Compound; Space group; Theory; Result
Cr3B7O13Br; F-43c; DFT-r2SCAN; bulk modulus 170 GPa
HgAlSiSb3; C2221; r2SCAN+rVV10; formation energy 0.02 eV per atom
titanium(IV) carbonate; P21/c; r2SCAN+rVV10; volume 10.8 Å³/atom
CoZn2In; Pmmn; r2SCAN+rVV10; "maximum magnetic moment on an individual atom 1.39 Bohr magnetons; magnetic polarization J 0.00 T; unsigned degree of spin polarisation at E_F 0.00 %; ferromagnetic stabilization energy relative to the lowest competing magnetic order -48 meV per magnetic atom"